DFT results

the reaction Ir(Me-amd)* → Ir* + Me-amd* on Si-terminated IrSi(011) (axes b < a < c), Me-amd: N,N'-dimethylacetamidinate; rev-vdW-DF2; transition-state Ir–N bond length for the bond being broken 3.33 angstrom; abs(ν$_{imag}$) at the TS, rigid slab 73 cm^-1; net Bader charge of the adsorbate at the transition state -1.50 e; ZPE difference between transition state and initial state -0.02 eV
reaction Ir(Me-amd)(CO)* → Ir(CO)* + Me-amd* on Ir(111), Me-amd: N,N'-dimethylacetamidinate; rev-vdW-DF2; transition-state Ir–N bond length for the bond being broken 2.65 angstrom; abs(ν$_{imag}$) at the TS, rigid slab 31 cm^-1; net Bader charge of the adsorbate at the transition state -0.20 e; ZPE difference between transition state and initial state -0.01 eV